First-principles data

At the DFT-r2SCAN level, F substituting for O (next to 1 Ir and 2 Nb) in Ir2NbVO8 (space group Pmmm) (1 in 16) (remark: doubtful: it includes the strain energy of another functional's geometry) shows a substitution energy of 0.17 eV. According to DFT-PBE, aluminum-site boron (site 3 of 3) in CoAg₂Al₃ (space group P3m1, trigonal) (1/12 substitution) has a substitution energy of 1.52 eV. At the DFT-PBEsol level, scandium-site hafnium in CsCl-type ScAl (1/16 substitution) shows a substitution energy of 0.52 eV. According to PBE+D3(BJ), Cu substituting for Cd in MgCdZnO3 (space group Imm2) (1 in 5) (remark: doubtful: it includes the strain energy of another functional's geometry) has a substitution energy of 1.33 eV. According to MACE-MPA-0 (machine-learned potential), nitrogen-site phosphorus (site 3 of 3) in Zr₆CN₅ (space group P2/m, monoclinic) (1/10 substitution) has a substitution energy of 2.31 eV. At the DFT-PBEsol level, C substituting for B in ScRh3B (space group R-3m) (1 in 7) shows a substitution energy of 0.87 eV. At the DFT-r2SCAN level, tantalum-site indium in TaSiC₂ (space group P6₃mc, hexagonal) (1/8 substitution) (remark: doubtful: it includes the strain energy of another functional's geometry) shows a substitution energy of 1.52 eV. According to MACE-MPA-0+D3(BJ) (machine-learned potential), indium-site cadmium (site 2 of 2) in InGaAlN₃ (space group Cm, monoclinic) (1/6 substitution) has a substitution energy of 1.47 eV. At the LAK level, magnesium-site gold in MgSn₂O₃ (space group P2₁/m, monoclinic) (1/4 substitution) (remark: doubtful: it includes the strain energy of another functional's geometry) shows a substitution energy of 5.92 eV. At the PET-OMat-S (machine-learned potential) level, sulfur-site nitrogen (site 2 of 2) in tantalum disulfide (space group R-3m, rhombohedral) (1/16 substitution) (remark: doubtful: it includes the strain energy of another functional's geometry) shows a substitution energy of 0.18 eV. According to PET-OMat-S (machine-learned potential), Mo substituting for Nb in NbSi2 (space group P3112) (1 in 9) has a substitution energy of 0.29 eV. According to DFT-PBEsol, barium-site strontium in Ba₂LaCu₃O₆ (space group P4/mmm, tetragonal) (1/4 substitution) has a substitution energy of -0.03 eV. According to SevenNet-l3i5 (machine-learned potential), bismuth-site selenium (next to 2 La, 7 Li and 1 Y) in Li₆LaYBi₄ (space group P2/m, monoclinic) (1/8 substitution) has a substitution energy of -1.49 eV. At the DFT-PBEsol level, gallium-site cobalt in ordered In₀.₅Ga₀.₅N (space group P-4m2, tetragonal) (-2% (001) epitaxial strain, dopant fraction 1/8) (remark: doubtful: it includes the strain energy of another functional's geometry) shows a substitution energy of 2.93 eV. At the DFT-PBEsol level, silver-site magnesium (site 4 of 4) in Ag₉In₂Sn (space group P2/m, monoclinic) (1/18 substitution) shows a substitution energy of -0.43 eV. At the DFT-r2SCAN level, oxygen-site nitrogen (site 1 of 2) in SrCa₂Cu₃O₆ (space group P2/m, monoclinic) (1/12 substitution) shows a substitution energy of 4.63 eV. According to DFT-PBEsol, platinum-site copper in pyrite-type platinum diantimonide (space group Pa-3, cubic) (1/8 substitution) has a substitution energy of 1.91 eV. According to PET-OMAD-S (machine-learned potential), P substituting for As (site 7 of 7) in SbAs7 (space group Pm) (1 in 28) (remark: doubtful: it includes the strain energy of another functional's geometry) has a substitution energy of 0.17 eV. According to PET-OMat-S (machine-learned potential), carbon-site nitrogen in ordered Sn₀.₂₅Si₀.₇₅C (space group P-43m, cubic) (1/16 substitution) has a substitution energy of -1.10 eV. At the DFT-PBEsol level, Sn substituting for As (site 2 of 2) in NbMoAs2 (space group P-3m1) (1 in 16) shows a substitution energy of 1.41 eV. According to DFT-PBE, tungsten-site tantalum (next to 3 S and 3 Se) in ordered W₀.₅Mo₀.₅S₀.₅Se₁.₅ (space group P3m1, trigonal) (1/6 substitution) (remark: doubtful: it includes the strain energy of another functional's geometry) has a substitution energy of -0.87 eV. According to PET-OMat-S (machine-learned potential), iridium-site manganese in IrPt₃Si₄ (space group Pm, monoclinic) (1/4 substitution) has a substitution energy of 0.77 eV. At the PET-MAD-S 1.6+D3(BJ) (machine-learned potential) level, sulfur-site phosphorus (site 1 of 3) in ordered W₀.₅Mo₀.₅S₁.₅Te₀.₅ (space group P3m1, trigonal) (1/12 substitution) shows a substitution energy of 1.38 eV. At the PET-OMat-S (machine-learned potential) level, zirconium-site titanium (site 1 of 2) in Zr₄WC₅ (space group R-3m, rhombohedral) (1/16 substitution) shows a substitution energy of 0.28 eV. According to AM05, niobium-site tantalum (site 2 of 2) in ordered Na₀.₅Li₀.₅NbO₃ (space group R3, rhombohedral) (1/8 substitution) (remark: doubtful: it includes the strain energy of another functional's geometry) has a substitution energy of -0.67 eV. According to DFT-PBEsol, germanium-site indium (next to 3 S) in ordered Sn₀.₅Ge₀.₅S₀.₅Se₀.₅ (space group Pm, monoclinic) (1/8 substitution) (remark: doubtful: it includes the strain energy of another functional's geometry) has a substitution energy of -0.01 eV. At the DFT-PBE level, Ta substituting for Ti in TiWSi4 (space group F222) (1 in 6) (remark: doubtful: it includes the strain energy of another functional's geometry) shows a substitution energy of 0.66 eV. At the DFT-r2SCAN level, B substituting for Si (site 3 of 3) in Si3C (space group Imm2) (1 in 24) shows a substitution energy of 0.89 eV. At the SevenNet-0 (machine-learned potential) level, carbon-site boron (site 2 of 5) in TiSi₄C₅ (space group R3m, rhombohedral) (1/20 substitution) shows a substitution energy of 1.43 eV. At the MACE-MPA-0 (machine-learned potential) level, Ge substituting for Si (6-fold site) in γ-Si3N4 (space group Fd-3m) (1 in 12) shows a substitution energy of 2.78 eV. According to DFT (LDA), tellurium-site bromine (next to 3 V) in WVS₂Te₂ (space group P3m1, trigonal) (1/8 substitution) (remark: doubtful: it includes the strain energy of another functional's geometry) has a substitution energy of -1.17 eV. At the MACE-MPA-0 (machine-learned potential) level, oxygen-site bromine (next to 2 Ta) in TaNbO₅ (space group Pm, monoclinic) (1/20 substitution) (remark: doubtful) shows a substitution energy of 4.16 eV.